Calculated properties

Calculations on cotunnite (PbCl2) (+0.75% biaxial strain parallel to (010)) with DFT (PBEsol) yield a hole effective mass (harmonic mean over directions) of 3.186 m_e, an energy relative to the unstrained structure of 0.096 meV atom⁻¹ and an avg. in-plane stress (+ = tension) of 0.255 GPa.

With MACE-MPA-0 (machine-learned potential), we obtain for Ga3Al2P2As3 in R3m a V/N of 22.3 A^3/atom.

As measured, Zn3Sb2 (phase not stated) has a formation enthalpy of -30.5 kJ/mol (298 K). Calculations on Zn3Sb2 in Pn-3m with PET-MAD-S 1.6 (machine-learned potential) yield a heat of formation of 0.07 eV/atom.

With PBE+D3(BJ), we obtain for AlB7N8 in Cmm2 (-3% uniaxial strain along [001], other dimensions held) a hole effective mass (harmonic mean over directions) of 2.671 m_e, an energy relative to the unstrained structure of 21.29 meV atom⁻¹ and a uniaxial normal stress (compression negative) of -24.40 GPa.

With DFT (PBEsol), we obtain for In4Al2P3Sb3 in P3m1 (ε = +2.25% along [0001], all other strain components zero) an energy relative to the unstrained structure of 4.588 meV atom⁻¹ and a uniaxial normal stress (compression negative) of 2.318 GPa.

With SevenNet-l3i5 (machine-learned potential), we obtain for AuGaSSe in R3m a lowest zone-center optical phonon frequency (negative if imaginary) of -72.37 cm⁻¹.

Calculations on ScYGa2N4 in R3m with optB88-vdW yield a calculated minimum direct band gap of 1.125 eV.

Calculations on SiCO4 in Cmmm with mBJ yield a calculated minimum direct band gap of 3.545 eV.

Calculations on Bi2ScFeO6 in R3 with SevenNet-l3i5 (machine-learned potential) yield a c44 of 43.50 GPa, a ν_VRH of 0.307, a v_L (polycrystal) of 4.644 km/s, an aggregate shear-wave velocity V_S of 2.451 km/s and an elastic Debye temperature θ_D of 343.0 K.

With DFT (PBE), we obtain for KNaTa2O6 in P4/mmm a lowest zone-center optical phonon frequency (negative if imaginary) of -50.24 cm⁻¹ and an orientationally averaged electronic relative permittivity ε_r,∞ of 5.347.

Calculations on Ba2SrRu3O9 in P4/mmm with MACE-MPA-0 (machine-learned potential) yield a V/N of 13.1 A^3/atom.

Calculations on CdZn3Te4 in Cm with DFT (PBEsol) yield a calculated minimum direct band gap of 0.967 eV.

With DFT (PBE), we obtain for RbOH in Cmcm (-2% biaxial strain parallel to (001)) an energy relative to the unstrained structure of 1.657 meV atom⁻¹ and an avg. in-plane stress (+ = tension) of -0.554 GPa.

Calculations on CaLa2HfO6 in P21/c with DFT (PBEsol) yield a heat of formation of -3.53 eV/atom.

With DFT-LDA, we obtain for alpha-B in R-3m (+1.5% uniaxial deformation along [1-100]) an energy relative to the unstrained structure of 2.144 meV atom⁻¹ and a uniaxial normal stress (compression negative) of 6.524 GPa.

Calculations on Zr2WSiO8 in R3m (+1.5% uniaxial deformation along [0001]) with r2SCAN meta-GGA yield an avg. transverse strain ε_T of -0.691 %.

Calculations on Re4S2SeTe5 in P3m1 with DFT-LDA yield a heat of formation of 0.09 eV/atom.

Calculations on Hf4Cr2BN in P-3m1 with DFT (PBEsol) yield a near-Fermi-level density of states (DOS, window half-width ≈ 0.2 eV) of 0.869 states/eV per atom, a spin polarization near the Fermi level of 5.18 % and a maximum site-projected spin moment of 2.399 Bohr magnetons.

With DFT (PBE), we obtain for Co2Pd2Si3Ge in Pm a heat of formation of -0.43 eV/atom.

With HSE06 hybrid DFT, we obtain for HfZrGe2O8 in I-4m2 a calculated minimum direct band gap of 6.238 eV.

Calculations on Zr2Al3C4 in P6_3/mmc (+2% biaxial strain parallel to (11-20)) with SevenNet-l3i5 (machine-learned potential) yield an energy relative to the unstrained structure of 10.74 meV atom⁻¹ and an avg. in-plane stress (+ = tension) of 6.912 GPa.

Calculations on VFeP2S6 in C2 with rVV10 yield a maximum site-projected spin moment of 2.961 Bohr magnetons.

Calculations on TiSiO4 in C2 with DFT (PBEsol) yield a heat of formation of -2.94 eV/atom.

With DFT (PBEsol), we obtain for NbRuCo2 in P4/mmm a heat of formation of -0.18 eV/atom.

Calculations on MgTe in F-43m with DFT (PBE) (remark: doubtful: it includes the strain energy of another functional's geometry) yield an E − E_WZ of 0.94 meV atom⁻¹.

With r2SCAN meta-GGA, we obtain for LaAlS3 in I-4m2 a calculated energy gap of 0.79 eV.

Calculations on ZnSiN2 in P3m1 (+1.5% biaxial strain parallel to (0001)) with DFT (PBEsol) yield a cell parameter a of 3.089 Å, a c-axis length of 5.175 Å, a volumetric mass density of 4.716 g/cm^3, an avg. NN distance r_NN of 1.791 Å, a shortest bond length from Zn to its first coordination sphere of 1.948 Å and a maximum distance from Zn to its first-shell neighbors of 2.090 Å.

Calculations on RuCo4Cu in C2/m (-2.4% uniaxial deformation along [100]) with DFT (PBE) yield a maximum distance from Ru to its first-shell neighbors of 2.560 Å and an avg. transverse strain ε_T of 0.556 %.

Calculations on CoNi4Si10 in R-3m (-2.25% uniaxial strain along [0001]) with WC yield a near-Fermi-level density of states (DOS, window half-width ≈ 0.4 eV) of 0.222 states/eV per atom.

With PET-OMAD-S (machine-learned potential), we obtain for YInAlN3 in P-3m1 (P-3m1 atomic arrangement with 0% mixed pairs) a heat of formation of -0.87 eV/atom.

With GFN1-xTB (tight binding), we obtain for SnSi3 in R3m (+1.5% uniaxial strain along [11-20]) (remark: without LO-TO splitting) a top zone-centre optical mode of 457 cm⁻¹.

Calculations on InGa3B2P6 in P3m1 with PET-OMAD-S (machine-learned potential) yield a V/N of 17.8 A^3/atom.